With r2SCAN meta-GGA, we obtain for La2NiSnO6 (lanthanum nickel tin oxide) (No. 123) a total magnetic moment per atom of 0.2 μB/atom. With PBEsol+SOC, we obtain for Pu3Ga (P4mm) a total magnetic moment per atom of 0.0 μB/atom. With r2SCAN meta-GGA, we obtain for the Nb-Cr-Pt compound NbCrPt6 (No. 123) a total magnetic moment per atom of 0.5 μB/atom. With r2SCAN meta-GGA, we obtain for the Ru-Co-Rh compound Ru6CoRh (No. 200) (remark: doubtful) a total magnetic moment per atom of 0.1 μB/atom.